Q: What does r2SCAN meta-GGA give for GeSc$_2$Se$_2$Te$_2$ (No. 44)?
A: The mean atomic volume is 26.5 Å³/atom.